Simulation summary

Q: What does r2SCAN meta-GGA give for Te incorporated on the Se sublattice in PtBi2Se (R-3m, rhombohedral) (substituted fraction x = 1/7) (remark: doubtful)?
A: The c is 21.48 Å.

Task: estimate the GGA-PBEsol result for InGa7 (I4/mmm, tetragonal).
Answer: incompressibility 57 GPa